When a missing oxygen atom neighboring a missing silicon atom in alpha-quartz SiO2 (net spin moment: 1 μB for charge -1, 0 μB for charge -2) is calculated with r²SCAN (remark: it has rearranged away from the named sites), the mass-weighted displacement ΔQ between the charge states (-1/-2) is 2.48 amu^½ Å and the largest displacement of an atom between the charge states (-1/-2) is 0.32 Å.
We ran LAK + Boltzmann transport on Cl adatom on CsCl-type ScAl(110), one per surface cell (surface cell area 128 Å²) (remark: the same calculation in r2SCAN missed its lab check on pure metals; the bare face reconstructs in this cell) and found that its diffuseness 1 - p of electron scattering (share of drift momentum lost, 0 if specular) is 0.150, its added resistivity times thickness per surface of a thick film (averaged over current directions) is 5.77 μΩ cm nm, its added resistivity times thickness per surface of a thick film (current along [001]) is 4.51 μΩ cm nm, its added resistivity times thickness per surface of a thick film (current along [1-10]) is 6.99 μΩ cm nm, its diffuse-scattering cross-section per defect is 14.3 Å² and its rise in resistivity times thickness over the clean surface's, scaled to one defect per nm² is 5.48 μΩ cm nm.
We ran PBEsol at r2SCAN's lattice on C on O's site next to Sc on Hf's site in HfO2 [Pca21] (charge -1, at a 3-fold site of O, C1 symmetry) (remark: the structure may be metastable in r2SCAN) and found that its bond length C-O (at the defect) is 1.517 Å.
When an In atom (bonded to 5 O; 3.51 Å from the defect) at interstitial H (charge -1; as H on metal; nearest metals In at 1.8 Å, In at 1.9 Å, Ga at 2.8 Å, In at 3.4 Å and Ga at 3.5 Å) in amorphous mixed oxide of indium, gallium and zinc in the atomic proportions 2:1:1 is calculated with HSE06 on r2SCAN geometries (remark: such values missed their lab check, which had only other elements; a learned potential made the glass; usually not the lowest form at this charge), the quadrupole coupling C_Q of ¹¹⁵In is -301 MHz.
When interfacial Zr in the Cu(111)/two-layer graphene coincidence supercell (most stable interstitial site, one solute atom per 0.66 nm², matched at 12:13 surface cells, rotated by 16.1°, graphene strained by -1.5% and -1.5%) is calculated with r2SCAN+rVV10 (remark: not checked against measurements; an idealized interface, with no sites tried inside the graphene), the segregation energy from a substitutional site in bulk Cu (negative if bound) is 0.71 eV.
When Si_i migration in wurtzite AlN [P6_3mc] (path: the lowest for long-range travel within one plane, charge +4) is calculated with HSE06 (remark: depends on the cell's size; a rival form or path lies close; not checked against measurements), the migration volume (positive if pressure raises the barrier) is 8.2 Å³, the slope of the migration barrier with tensile biaxial strain in the (001) plane is -55 meV/%, the slope of the migration barrier with tensile strain under uniaxial stress along [100] (minimum over orientations) is -22 meV/% and the slope of the migration barrier with tensile strain under uniaxial stress along [100] (maximum over orientations) is -15 meV/%.
We ran r²SCAN on palladium on a titanium site at an I2-type (0001) stacking fault in Ti [P6_3/mmc] (remark: this method probably overstates the magnetism) and found that its magnetic moment of Pd (on the site nearest the fault plane) is 0.01 μB.
When HF on W(110) precovered with 0.5 ML O in threefold hollow sites, (2×1) cell (coverage 0.88 × 10¹⁴ cm⁻², molecular state) is calculated with rev-vdW-DF2 (remark: not checked against measurements), the adsorption energy (negative if bound) is -0.32 eV.
We ran r2SCAN+rVV10 on an adatom of Pt on free-standing monolayer 2H-MoS2 and found that its most stable charge with Fermi level in mid gap is 0.00 e.
We ran DLPNO-CCSD(T)/CBS//B3LYP-D4 plus ωB97M-V/SMD solvation on the aqueous cleavage of the Si-Si bond of Si(SiH3)2(OH)-SiH3 (a cluster model of silicon) by HF (2 further explicit waters, etchant at 1 mol/L, an alternative to the lowest path found, associative path) (remark: this method missed its lab check) and found that its Gibbs energy barrier at 25 °C (largest rise from the reactants or any minimum reached first) is 128.7 kJ/mol.
We ran r2SCAN+rVV10 on polar orthorhombic (Pca21) HfO2 with Si on 6.25% of the cation sites (stress-free, one quasi-random Hf30Si2O64 cell, single domain, axis 1 the long one and 3 along the polarization as counted from fluorite) and found that its clamped-ion piezoelectric constant e33 is 0.52 C/m², its internal-strain part of the piezoelectric constant e33 is -2.45 C/m² and its clamped-ion elastic constant C33 is 467 GPa.
When the reaction O-H* + Ru(EtCp)2 → O-Ru(EtCp)* + EtCpH (Ru(EtCp)2 = bis(ethylcyclopentadienyl)ruthenium) at a full inhibitor layer of (dimethylamino)trimethylsilane (bound by SiMe3(NMe2) + H* → SiC3H9* + C2H7N; 3.9 per nm²) on amorphous Ta2O5 with 4.7 OH per 100 Å² of surface (1.27 nm² supercell) is calculated with r2SCAN+rVV10 (remark: not checked against measurements; crowded by its periodic images; from a constrained structure, not a true saddle; one patch of a glass that a learned potential made; the slab has a lower form), the activation barrier (from the adsorbed state) is 6.82 eV.
When the 14 O atoms (those within 4 Å of the defect) at an O vacancy (charge 0; the missing O was bonded to 3 In and 1 Zn; nearest metals In at 1.8 Å, Zn at 2.4 Å, In at 2.6 Å, In at 2.7 Å and In at 3.0 Å) in non-crystalline In-Zn oxide of metal composition In:Zn = 5:1 is calculated with r²SCAN (remark: not checked against measurements; a learned potential made the glass; it may ionize in a larger cell), the mean initial-state O 1s binding-energy shift (relative to the same atoms without the defect) is 0.13 eV.
We ran r2SCAN+rVV10 on Au_4 cluster on the clean TaC(100) surface (prior to any reaction with the substrate) (remark: this method missed its lab check; a larger cell may hold a lower, longer shape) and found that its energy of the heaped or upright form less the flat-lying form is 0.55 eV.
We ran B2GP-PLYP-D3(BJ)//ωB97X-D3(BJ) on the gas-phase ion-pair formation e⁻ + SnMe(NH2)3 → Sn(NH2)3⁺ + CH3⁻ + e⁻ (remark: not checked against measurements; a structure keeps a stray imaginary mode) and found that its thermochemical threshold energy at 0 K is 9.36 eV.
When the gas-phase dissociation GeMeBr2 → GeMeBr + Br is calculated with PBE0-D3(BJ)//ωB97X-D3(BJ) (remark: not checked against measurements), the bond dissociation energy at 0 K is 2.20 eV.
When the reaction MoO(NH3)Cl* → MoO(NH2)Cl* + H* on Mo/N-terminated β-Mo2N(001) is calculated with optB88-vdW//rev-vdW-DF2 (remark: this method puts whole depositions too far uphill), the reaction energy (each species adsorbed separately) is -0.42 eV.
When the Si(SiH3)F2⁺ + F + 2e⁻ channel in electron ionization of gaseous Si(SiH3)F3 is calculated with PBE0-D3(BJ)//ωB97X-D3(BJ) (remark: not checked against measurements), the thermochemical threshold energy at 0 K is 14.14 eV.
When H interstitial near the amorphous Al2O3/amorphous In3GaZn2O8 interface (within amorphous Al2O3, 3.2 Å off interface 1, attached to 1 O in charge state q = +1, to 2 Al and 1 Zn in charge state q = -1) is calculated with r²SCAN (remark: one site in one model; one charge is only metastable; its depth differs with its charge; the same calculation in HSE06 missed its lab check), the transition level above valence band of amorphous In3GaZn2O8 (+1/-1) is 2.97 eV and the transition level above valence band of amorphous In3GaZn2O8 (0/-1) is 1.53 eV.
We ran RPBE on rescaled r2SCAN geometries on a free-standing 1.83 nm thick (110) film of Al [Fm-3m] (13 atomic layers, 300 K, current along [1-10]) (remark: not checked against measurements) and found that its ballistic conductance per width is 32.6 G₀/nm, its ballistic conductance per cross-sectional area is 1.35 ×10¹⁵ S/m², its ratio to the bulk's ballistic conductance per area is 0.939 and its ratio to the bulk's conductivity (at the same constant relaxation time) is 0.825.
When a top Ge atom (originally bonded to 5 O) on GeO2 (rutile, P4₂/mnm, clean (110) surface) (1.43 nm² surface cell) is calculated with r2SCAN+rVV10 (remark: sensitive to the slab's thickness), the Bader charge of the Ge atom is 2.53 e and the length of the Ge atom's shortest bond to the surface is 1.79 Å.
When the gas-phase reaction TeH(iPr) → TeH + iPr is calculated with PBE0-D3(BJ), the Te-C distance to the leaving ligand in the reactant is 2.171 Å, the total Wiberg-Mayer bond order to the leaving ligand is 0.95, the relaxed force constant of the bond that breaks is 186 N/m, the Bader charge on the leaving ligand in the reactant is -0.13 e and the electronic dissociation energy to unrelaxed fragments is 262 kJ/mol.
When the gas-phase silylation MoHCp(CO)3 + SiH4 → Mo(SiH3)Cp(CO)3 + H2 is calculated with r2SCAN-D4//ωB97X-D3(BJ) (remark: not checked against measurements), the reaction enthalpy at 298 K is -32.5 kJ/mol.
When Y-doped polar orthorhombic Hf0.5Zr0.5O2 (Pca2₁) with Y on 6.25% of cation sites and charge-compensating vacancies on 1.56% of O sites (lattice-matched to the polar phase's (111) plane under -3% biaxial strain, own minimum-energy orientation, cation disorder from a single Hf15Zr15Y2O63 SQS) is calculated with r2SCAN+rVV10, the effective coordination number of Y is 6.4, the mean bond length of Y is 2.234 Å, the effective coordination number of Hf is 6.7, the mean bond length of Hf is 2.109 Å, the effective coordination number of Zr is 6.6 and the mean bond length of Zr is 2.121 Å.
When the reaction Hf(NMe2)4 → Hf(NMe2)3* + NMe2* (Hf(NMe2)4 = tetrakis(dimethylamido)hafnium) at a full inhibitor layer of bis(dimethylamino)dimethylsilane (bound by SiMe2(NMe2)2 + H* → SiC4H12N* + C2H7N; 1.4 per nm²) on model native oxide of Cu: Cu2O(100), bridging OH coverage 5.6 per nm² (10 Pa gas pressure, 1.43 nm² cell) is calculated with transition-state theory on optB88-vdW//r2SCAN+rVV10 (remark: not checked against measurements; from a constrained structure, not a true saddle; with estimated vibrations), the log10 of the rate constant of the reaction from the adsorbed state in s⁻¹ (250 °C) is -10.6.
When the initial uptake of (cyclopentadienyl)tris(dimethylamido)hafnium after the inhibitor pyrrole (100 Pa; a full layer wherever it stays) on bare Cu(111) as against amorphous HfO2 with 6.7 × 10¹⁴ OH/cm² (precursor pressure at the surface 10 Pa) is calculated with transition-state theory on rev-vdW-DF2//r2SCAN+rVV10 (no better than guessing on published processes) (remark: this method missed its lab check on sticking probabilities; first steps on ideal surfaces, not a film's selectivity; one patch of a glass that a learned potential made; this approach missed its lab check on selectivity; uptake on Cu(111) is rough; uptake on HfO2 is rough), the log10 of the uptake rate on Cu(111) over that on HfO2 (150 °C) is -1.6.
When an In atom (neighbours O at 2.11, 2.15, 2.18, 2.29 and 2.55 Å; nearest metal In at 2.83 Å; 4.73 Å from the defect) with the most spin in its sphere at an O vacancy holding one H (charge 0; as H on metal; the missing O was bonded to 1 In, 1 Ga and 1 Zn; nearest metals Zn at 1.4 Å, Ga at 2.0 Å, In at 3.0 Å, In at 3.2 Å and Ga at 3.3 Å) in amorphous InGaZnO4 generated with a cooling rate of 270 K/ps is calculated with r²SCAN (remark: a learned potential made the glass; it may ionize in a larger cell; this form is never the stable one in HSE06), the net s spin on the atom (in its PAW sphere) is 0.099 electrons, the net p spin on the atom (in its PAW sphere) is 0.063 electrons and the net d spin on the atom (in its PAW sphere) is 0.009 electrons.
We ran r²SCAN on an In atom (bonded to 5 O; 3.84 Å from the defect) at an O vacancy (charge +2; the missing O was bonded to 1 In, 1 Ga and 2 Zn; nearest metals In at 2.3 Å, Zn at 2.4 Å, Zn at 2.5 Å, Ga at 3.1 Å and Zn at 3.2 Å) in amorphous In-Ga-Zn oxide (In:Ga:Zn = 4:1:1) (remark: not checked against measurements; a learned potential made the glass; includes a lasting rearrangement of the glass; without the cell's charged background, about 0.2 eV higher per unit of positive charge; with the core hole its sign may differ) and found that its initial-state In 1s binding-energy shift (relative to its element's mean in the defect-free film) is 0.12 eV and its initial-state In 1s binding-energy shift (relative to the same atom without the defect) is 0.03 eV.
We ran HSE06 on a germanium substitutional neighboring a vacancy in Si-I (charge -1, spin 3/2, about C3v symmetry, nucleus: Si with 4 Si at 2.36 to 2.37 Å, 2.36 Å from the atom with the most spin, mean of 6 alike) (remark: the ground state is unsure; the isotropic part lacks core polarization) and found that its principal ²⁹Si hyperfine value (smallest in size) is -2.20 MHz, its principal ²⁹Si hyperfine value (middle in size) is -2.77 MHz and its principal ²⁹Si hyperfine value (largest in size) is -6.38 MHz.
We ran HSE06 on substitutional oxygen on the nitrogen site neighboring a missing nitrogen atom in beta-Si3N4 [P6_3/m] (charge -1, spin 1/2, on the N site with 3 Si at a mean 1.73 Å and the N site with 3 Si at a mean 1.74 Å, about Cs symmetry, nucleus: Si with 4 N at 1.72 to 1.75 Å, 3.14 Å from the atom with the most spin, mean of 2 alike) (remark: the isotropic part lacks core polarization) and found that its isotropic ²⁹Si hyperfine coupling a is -12.7 MHz and its axial ²⁹Si hyperfine coupling b (A∥ = a + 2b) is -0.96 MHz.
When the reaction Ni(CH2CHCH2)2(g) + SiH4(g) → Ni(CH2CHCH2)(SiH3)(g) + CH3CHCH2(g) is calculated with transition-state theory with Eckart tunneling on CCSD(T)//ωB97X-D3(BJ) (remark: not checked against measurements; a large T1 diagnostic; its basis overbinds saddles with such heavy atoms, so the barrier is probably too low), the log10 of the rate constant in cm³ molecule⁻¹ s⁻¹ (100 °C, high-pressure limit) is -23.0, the log10 of the rate constant in cm³ molecule⁻¹ s⁻¹ (200 °C, high-pressure limit) is -19.7, the log10 of the rate constant in cm³ molecule⁻¹ s⁻¹ (300 °C, high-pressure limit) is -18.2 and the log10 of the rate constant in cm³ molecule⁻¹ s⁻¹ (400 °C, high-pressure limit) is -17.3.
When HCl/hexagonal La2O3(0001) (clean) (coverage 0.83 per nm², reacted: split into Cl (on La) and H (on O), 1 Cl-H bond opened) is calculated with RPBE-D3//r2SCAN+rVV10 (remark: not checked against measurements; other products may be lower), the reactive adsorption energy from the gas (negative if exothermic) is -1.61 eV.